DFT results

- ScMnRhSi₂ in I4̄m2, no. 119: r2SCAN Sc 3d projected DOS at the Fermi level (states/eV per Sc atom) 0.49, Mn 3d projected DOS at the Fermi level (states/eV per Mn atom) 0.39, Rh 4d projected DOS at the Fermi level (states/eV per Rh atom) 0.32, Si 3p projected DOS at the Fermi level (states/eV per Si atom) 0.16
- GeTeSe in C2/m, no. 12: r2SCAN+rVV10 Ge 4s projected DOS at the Fermi level (states/eV per Ge atom) 0.24, Ge 4p projected DOS at the Fermi level (states/eV per Ge atom) 0.12, Te 5s projected DOS at the Fermi level (states/eV per Te atom) 0.025, Te 5p projected DOS at the Fermi level (states/eV per Te atom) 0.73, Se 4p projected DOS at the Fermi level (states/eV per Se atom) 0.20